{"compound": "a-InGaZnO (In:Ga:Zn = 1:3:6)", "system": "O atom (bonded to 4 Zn; 3.22 Å from the defect) at an O vacancy (charge +2; the missing O was bonded to 2 Ga and 1 Zn; nearest metals Ga at 1.8 Å, Zn at 2.0 Å, Ga at 2.7 Å, Zn at 3.0 Å and Zn at 3.5 Å)", "method": "LAK on r²SCAN geometries", "remark": "such values missed their lab check; a learned potential made the glass; includes a lasting rearrangement of the glass", "electric quadrupole coupling constant C_Q of the O-17 nucleus [MHz]": 1.51}
{"compound": "Al3Ti", "space_group": "I4/mmm, no. 139", "system": "Al_Ti defect, tetragonal D0_22-ordered, space group I4/mmm (No. 139)", "method": "r²SCAN", "Ω_rel (supercell size: 108 sites) [Å3]": 1.8, "Q_Bader(Al), antisite [e]": 0.11}
{"compound": "formation of the WO2⁺/H⁻ ion pair in electron collisions with free WO2H molecules", "method": "ωB97M-V//ωB97X-D3(BJ)", "remark": "not checked against measurements", "thermochemical onset at 0 K [eV]": 11.39}
{"compound": "clean Ru(0001) surface", "system": "Ga atom (bonded to 3 Cl, and to 3 Ru of the surface) of intact adsorbed GaCl3, areal coverage of 0.99 per square nanometer", "method": "RPBE ΔSCF on r²SCAN+rVV10 geometries", "remark": "its lab check passed, but had no case like this; its calibration, in a metal, may not carry over; at best metastable, as a reacted form is lower", "Ga 2p3/2 binding energy (referenced to the Fermi level, calibrated to one measured line) [eV]": 1117.28}
{"compound": "α-Al2O3", "system": "Re_Al defect, 1 × 10^20 defects per cm^3, each with charge +1 and 3 unpaired electrons, no scattering by free carriers, mean over crystal directions", "method": "r²SCAN + T-matrix and Boltzmann transport", "remark": "this method missed its lab check on dopants that give free carriers; the defect's scattering is probably a little low; leaves out scattering by the defect's spin or reorientation; may not be converged in the phonon mesh", "phonon thermal conductivity k_ph at room temperature for a Casimir length of 20 nm [W m-1 K-1]": 10.7, "phonon thermal conductivity k_ph at room temperature for a Casimir length of 100 nm [W m-1 K-1]": 15.6, "phonon thermal conductivity k_ph at room temperature for a Casimir length of 1000 nm [W m-1 K-1]": 21.4}
{"compound": "Pt", "space_group": "Fm-3m, no. 225", "system": "shear plane (110), shear direction [001], remaining stresses zero", "method": "RPBE", "remark": "sensitive to the electronic smearing; past the first instability in r2SCAN", "τ_true at shear strain γ = 7% [GPa]": 3.43, "τ_true at shear strain γ = 10.5% [GPa]": 4.60, "τ_true at shear strain γ = 14% [GPa]": 5.34, "τ_true at shear strain γ = 16% [GPa]": 5.45, "τ_true at shear strain γ = 17.5% [GPa]": 5.38, "τ_true at shear strain γ = 19.2% [GPa]": 5.20}
{"compound": "the reaction Rh(acac)(cod)* → Rh(cyclo[CH2CH2CHCHCH2CHCHCH])(acac)* + H* on Rh(111) precovered with 5.1 H per nm²", "system": "1.57 nm² cell, acac: acetylacetonate, cod: 1,5-cyclooctadiene", "method": "harmonic transition-state theory on optB88-vdW//rev-vdW-DF2", "remark": "the same calculation in rev-vdW-DF2 missed its lab check on clean surfaces' barriers; may be too fast, as any rise to the separated fragments isn't counted", "log10 of the forward rate constant in s⁻¹ at 200 °C": 3.7, "log10 of the forward rate constant in s⁻¹ at 300 °C": 5.3, "log10 of the forward rate constant in s⁻¹ at 400 °C": 6.4}
{"compound": "low-density a-InGaZnO4 (ρ = 4.75 g/cm³)", "system": "O atom (neighbours Ga at 1.80 Å (which has 4 O), Zn at 1.95 Å (4 O), In at 2.13 Å (5 O)), defect-free, melt-quenched sample 7", "method": "LAK ΔSCF on r²SCAN geometries", "remark": "not checked against measurements; a learned potential made the glass", "O 1s core-level shift (CLS) from the mean O binding energy in the pristine film [eV]": -0.25}
{"compound": "4-atom rhodium cluster on an unsupported MoS2 monolayer with one out of 16 upper-layer S atoms missing", "system": "most stable configuration found, no reaction with the surface", "method": "GGA-PBEsol", "remark": "the same calculation in r2SCAN+rVV10 missed its lab check; rests on an intact structure that is metastable against reacting with the surface", "energy per metal atom referenced to the bulk phase of the metal [eV]": 1.56, "mean adsorption energy per atom relative to free atoms (positive = exothermic) [eV]": 5.11}
{"compound": "zirconium vacancy on the Si/Zr-terminated (111) face of ZrSi in the CrB structure", "system": "without reconstruction, thermodynamically most stable termination", "method": "RPBE + transition-state theory with r²SCAN vibrations", "remark": "the same calculation in r2SCAN missed its lab check on pure metals' adatoms; the path runs obliquely to this direction", "lg D_defect (D in cm²/s, 300 °C, ⊥ [1-10])": -23.7, "log10 of the mass-transfer surface diffusivity δ_s·D_s in cm^3/s across [1-10] at 100 °C, stoichiometric composition": -58.5, "log10 of the mass-transfer surface diffusivity δ_s·D_s in cm^3/s across [1-10] at 300 °C, stoichiometric composition": -41.4, "log10 of the mass-transfer surface diffusivity δ_s·D_s in cm^3/s across [1-10] at 400 °C, stoichiometric composition": -36.7}
{"compound": "calcium-doped Hf0.5Zr0.5O2 in the polar Pca2_1 phase, Ca on 3.12% of cation sites with compensating V_O on 1.56% of O sites", "system": "biaxially strained (-1%) (111) film, single Zr16Hf15CaO63 SQS, coherent polarization reversal by exchange of the polar and nonpolar spacer layers", "method": "r²SCAN+rVV10", "remark": "this method missed its lab check; real films switch at far lower fields", "forward-switching intrinsic E_c, from the steepest gradient of the energy–polarization path [MV/cm]": 10.2, "backward-switching intrinsic E_c, from the steepest gradient of the energy–polarization path [MV/cm]": 9.0}
{"compound": "defect-free O site near the all-amorphous interface of SiO2 on InGaZnO4, atomistic model 2", "system": "6.4 Å into the amorphous InGaZnO4 from interface 2, total charge +1, reaction: O-H → H on another O, sought towards the channel's middle", "method": "r²SCAN", "remark": "one path at one site in one model; may include a change elsewhere in the stack; the products have a lower arrangement; only H's modes are counted; not checked against measurements", "zero-point energy of the transition state minus that of the reactant state, with hydrogen [eV]": -0.137, "ΔE_ZPE‡ (forward, D) [eV]": -0.097, "zero-point energy correction to the reverse barrier for hydrogen [eV]": -0.140, "ΔZPE of the reverse barrier with deuterium [eV]": -0.099, "zero-point energy correction to the reaction energy, with hydrogen [eV]": 0.003, "zero-point vibrational energy (ZPVE) correction to the energy of reaction, deuterium case [eV]": 0.002}
{"compound": "wurtzite Al0.67Sc0.33N containing 8.33 at.% lanthanum relative to total cations", "system": "zero stress, one Al28Sc16La4N48 special quasirandom structure (SQS)", "method": "r²SCAN+rVV10", "remark": "not checked against measurements", "cell length a [angstrom]": 3.329, "c [angstrom]": 5.098}
{"compound": "Pca2_1 Hf0.5Zr0.5O2 (101) slab in vacuum (8 cation layers)", "system": "adsorbate-free, polar along c, Hf and Zr ordered in alternate layers", "method": "one-shot HSE06 on r²SCAN+rVV10 orbitals and geometries", "remark": "not checked against measurements", "energy of the parent bulk crystal relative to the bulk monoclinic (P21/c) phase [meV per cation]": 66.1}
{"compound": "InGaZnO4 (R3m) with Nb on 25% of the Ga sites (3.1×10²¹ cm⁻³)", "system": "crystal with Ga and Zn in separate layers, periodic array of neutral dopants, at the undoped r2SCAN lattice, site symmetry m, no spin-orbit coupling", "method": "r²SCAN", "remark": "not checked against measurements; another form is close in energy, and other methods may prefer it; dopant states pin the Fermi level, so the carrier count is an estimate", "mean energy of the minority-spin Nb d level in the conduction band (above the valence band edge) [eV]": 4.70, "bottom of the minority-spin Nb d level in the conduction band (above the valence band edge) [eV]": 4.14, "top of the minority-spin Nb d level in the conduction band (above the valence band edge) [eV]": 5.34, "filling of the minority-spin CB level with Nb d character [%]": 0.0, "share on Nb of the minority-spin Nb d level in the conduction band [%]": 62}
{"compound": "Si–O bond cleavage in Si(OSiH3)3-OH (a cluster model of SiO2) by aqueous F⁻ in the presence of NH4⁺", "system": "microsolvated by 3 additional H2O, c(preassociated etchant) = 1 mol/L, associative path", "method": "PBE0-D3(BJ)/SMD//B3LYP-D4", "remark": "this method missed its lab check", "maximum Gibbs energy rise from the reactants or any minimum to a later transition state at 25 °C [kJ/mol]": 72.3, "log10(k_Eyring/s⁻¹) per bond at 25 °C with 1 mol/L pre-associated etchant": 0.1}